compound; space group; case; functional; remark; result
MeSH adsorbed on α-cristobalite SiO2(101) with 4.9 single silanols per nm²; -; coverage 0.61 per nm², intact; r2SCAN+rVV10; this method missed its lab check; adsorption energy, defined as E(adsorbate/surface) − E(surface) − E(free adsorbate) -0.54 eV
pristine TiN(100); -; "surface Ti atom (bonded to 5 N, and to O of the adsorbate; 0.1 Å above the adsorbate-free surface's top heavy atom; one of 2 alike) beside intact adsorbed MoO2Cl2, coverage 0.86 per nm²"; r2SCAN ΔSCF on r2SCAN+rVV10 geometries; "its lab check passed, but had no case like this; its calibration, in a metal, may not carry over"; Fermi-referenced Ti 2p3/2 XPS binding energy calibrated to a single measured peak 455.17 eV
amorphous InGaZnO_x (In/Ga/Zn molar ratio 1/3/6); -; "Zn atom (bonded to 3 O and 1 H; to 4 O without the defect; 1.95 Å from the defect) at an O vacancy holding one H (charge -1; as H on metal; the missing O was bonded to 1 Ga and 3 Zn; nearest metals Ga at 1.8 Å, Zn at 1.9 Å, Zn at 2.2 Å, Zn at 2.6 Å and Zn at 3.3 Å)"; LAK on r2SCAN geometries; "such values missed their lab check; a learned potential made the glass; metals trap two of the electrons, and in HSE06 such forms are almost never as stable as charge +1"; C_Q(⁶⁷Zn) 31.8 MHz
wurtzite zinc oxide; P63mc, #186; copper interstitial migration, path: the lowest for long-range travel within one plane, charge +1; PBEsol; "a rival form or path lies close; not checked against measurements"; "lowest principal value of the elastic dipole difference, saddle point minus orientation-averaged ground state (positive = expansive) -3.1 eV; intermediate principal value of the saddle-point elastic dipole tensor relative to the orientation-averaged ground state (positive = expansive) -2.5 eV; largest eigenvalue of ΔP_ij = P_ij(saddle) − ⟨P_ij(ground state)⟩ averaged over orientations (positive for lattice expansion) -1.2 eV"